DFT results

HSE06 gives IrPtNi3Al5 (space group P4mm) (+2.4% biaxial strain in the (001) plane) a calculated band gap of 0.00 eV.
evGW@r²SCAN predicts that ZrSnPt2Se8 (space group P1) has a calculated band gap of 1.25 eV.
r2SCAN gives the yttrium cobalt germanide YCo2Ge2 (space group I4/mmm, no. 139) a calculated band gap of 0.00 eV.
r2SCAN gives the yttrium gallium oxide YGaO3 (space group R3c, no. 161) a calculated band gap of 4.58 eV.
HSE06 gives ScGaAlN3 (space group P3m1) (+1.8% shear strain between [0001] and [11-20]) a calculated band gap of 2.50 eV.
HSE06 gives HgSnBi2 intermetallic (space group Fm-3m, no. 225) (keeping the CdSnBi2 lattice) a calculated band gap of 0.00 eV.
HSE06 predicts that the cobalt aluminum silicide Co4Al3Si (space group P4/mmm, no. 123) (at p = 5 GPa) has a calculated band gap of 0.00 eV.
CAM-B3LYP gives Sr2ZrO2S2 (space group I4/mmm, no. 139) a calculated band gap of 6.42 eV.